Simulation summary

Task: estimate the r2SCAN with HSE06 band edges result for interstitial C in Al7BN8 in Cm (an ordered alloy, in the growth that favours it most, with chemical potentials relative to the elements of 0 eV for C) (remark: a lower state may be missing; not checked against measurements).
Answer: defect formation energy ΔH<sub>D</sub>,q (q = +2, E<sub>F</sub> = E<sub>V</sub>) -1.05 eV, defect formation energy ΔH<sub>D</sub>,q (q = +1, E<sub>F</sub> = E<sub>V</sub>) 1.61 eV, defect formation energy ΔH<sub>D</sub>,q (q = 0, E<sub>F</sub> = E<sub>V</sub>) 4.16 eV, defect formation energy ΔH<sub>D</sub>,q (q = -1, E<sub>F</sub> = E<sub>V</sub>) 7.70 eV, defect formation energy ΔH<sub>D</sub>,q (q = -2, E<sub>F</sub> = E<sub>V</sub>) 11.60 eV and ΔH<sub>f</sub> (E<sub>F</sub> = E<sub>VBM</sub> + E<sub>g</sub>/2) 4.03 eV

Task: estimate the r2SCAN+rVV10 with HSE06 band edges result for Cu<sub>Zn</sub> in TeZn (best-case growth conditions for incorporation, μ_Cu = -0.14 eV and μ_Zn = -1.07 eV with the elemental standard states as zero) (remark: not checked against measurements).
Answer: defect formation energy ΔH<sub>D</sub>,q (q = 0, E<sub>F</sub> = E<sub>V</sub>) 0.72 eV, defect formation energy ΔH<sub>D</sub>,q (q = -1, E<sub>F</sub> = E<sub>V</sub>) 0.96 eV and ΔH<sub>f</sub> (E<sub>F</sub> = E<sub>VBM</sub> + E<sub>g</sub>/2) -0.20 eV

Q: What does r2SCAN with HSE06 band edges give for Cl on P's site in zinc-blende GaP in F-43m (in the growth that favours it most, with chemical potentials relative to the elements of -1.82 eV for Cl and -1.05 eV for P) (remark: not checked against measurements)?
A: The defect formation energy ΔH<sub>D</sub>,q (q = +2, E<sub>F</sub> = E<sub>V</sub>) is -0.15 eV, the defect formation energy ΔH<sub>D</sub>,q (q = +1, E<sub>F</sub> = E<sub>V</sub>) is 1.33 eV, the defect formation energy ΔH<sub>D</sub>,q (q = 0, E<sub>F</sub> = E<sub>V</sub>) is 2.85 eV, the defect formation energy ΔH<sub>D</sub>,q (q = -1, E<sub>F</sub> = E<sub>V</sub>) is 5.01 eV, the defect formation energy ΔH<sub>D</sub>,q (q = -2, E<sub>F</sub> = E<sub>V</sub>) is 7.26 eV and the ΔH<sub>f</sub> (E<sub>F</sub> = E<sub>VBM</sub> + E<sub>g</sub>/2) is 2.11 eV.

Q: What does r2SCAN+rVV10 with HSE06 band edges + a hydrogenic model with r2SCAN's band mass give for Cu<sub>i</sub> in tungstenite (S<sub>2</sub>W) in P6<sub>3</sub>/mmc (at the chemical-potential limit giving the lowest formation energy, Δμ(Cu) = 0 eV (elemental reference)) (remark: a lower state may be missing; not checked against measurements)?
A: The defect formation energy ΔH<sub>D</sub>,q (q = 0, E<sub>F</sub> = E<sub>V</sub>) is 1.97 eV.